First-principles data

W substituting for Sc in ScNiZn4 (Pmma) (1 in 4) was studied in HISS, where its density of states within about 0.4 eV of the Fermi level equals 0.286 states/eV per atom. Within GGA-PBEsol, BaIrNiSi2 (I-4m2) is found to have an elastic constant C33 of 65.99 GPa, an elastic constant C44 of 56.34 GPa, a Poisson's ratio (Hill average) of 0.288, a longitudinal speed of sound in a polycrystal of 3.885 km/s, a transverse speed of sound in a polycrystal of 2.119 km/s and an elastic Debye temperature of 262.4 K. The (110) surface of Hf2TaNi (P4/mmm) (11.0 Å film) was studied in LDA, where its density of states within about 0.2 eV of the Fermi level equals 1.006 states/eV per atom. The (100) surface of CoPdAs6 (C2/m) (8.4 Å film) was studied in HSE (remark: doubtful: it includes the strain energy of another functional's geometry), where its surface energy equals 0.88 J/m². Within r²SCAN, a neutral As-on-Sb antisite (4-fold site) in Sr2Cu4AsSb3 (P-4m2) (30-atom cell) is found to have a density of states within about 0.4 eV of the Fermi level of 0.311 states/eV per atom. Within r²SCAN, hexagonal Ti3Cu2Pb3 (P-62m) is found to have a lattice constant a of 7.469 Å, a lattice constant c of 3.117 Å, a density of 9.838 g/cm³, a mean distance to the nearest neighbour of 2.767 Å and a mean distance from Pb to its 12 nearest neighbours of 3.061 Å. Within vdW-DF-cx, Sr4Ca4Mg3Ag (P1) is found to have a calculated band gap of 0.00 eV. Within HSE, an I(V)^{×} center in a sheet of MgVI4 (periodic cell with 36 atoms) is found to have an ionization potential of 5.90 eV. Within GGA-PBEsol, a tetragonal ZrTa2NbN4(110) slab (P4mm) (8.8 Å thick layer) is found to have a surface energy of 1.39 J/m². A neutral Te vacancy (site 2 of 3) in Sc5SbTe5 (P-1) (33-atom cell, from the pure elements) was studied in r²SCAN, where its defect formation energy equals 3.85 eV. Within GGA-PBEsol, a tetragonal La5PSb4(001) slab (I4/mmm) (15.9 Å thick layer) is found to have a surface energy of 0.57 J/m². Within SG4, an Ag(Pt) center in rhombohedral PtCu6 (R-3m) (1 out of 4) is found to have a density of states within about 0.4 eV of the Fermi level of 0.306 states/eV per atom. Within HSE, a Cl(Se) center (site 1 of 6) in triclinic MgCd2Se3 (P1) (1 out of 12) (remark: doubtful: it includes the strain energy of another functional's geometry) is found to have a substitution energy of 0.96 eV. Within HISS, a rhombohedral Pt2NiAl4(10-10) slab (R-3m) (4.8 Å thick layer) is found to have a density of states within about 0.2 eV of the Fermi level of 0.306 states/eV per atom. an orthorhombic SnGe3(001) slab (Cmcm) (H-capped slab of thickness 4.2 Å) was studied in r²SCAN, where its electron affinity equals 3.11 eV. A Fe(Cu) center (site 1 of 2) in enargite Cu3AsS4 (1 out of 12) was studied in r²SCAN, where its lattice constant a equals 7.405 Å, its lattice constant b equals 6.428 Å, its lattice constant c equals 6.149 Å, its mean distance from the doped site to its 4 nearest neighbours equals 2.274 Å and its change in volume per atom equals 1.093 %.